Simulation summary

We ran r2SCAN on a tungsten-on-boron substitution (W_B) in zinc blende BAs (net charge -1, off-centre W in the optimised geometry, akin to an interstitial with an adjacent vacancy) (remark: rough, as its electronic state depends on the k-points) and found that its off-center displacement of W is 2.00 Å.